DFT results

LDA gives GaSbS3 in C2/m a hole effective mass m_h* harmonically averaged over directions of 0.563 mₑ.